zinc-blende InP, Hg<sub>In</sub>, 1 in 16 / SCAN (remark: doubtful: it includes the strain energy of another functional's geometry) / energy of substitution: 1.7 eV
HfSnO<sub>4</sub> (space group P-4m2, tetragonal) / SevenNet-0 (machine-learned potential) / volume: 12 A^3/atom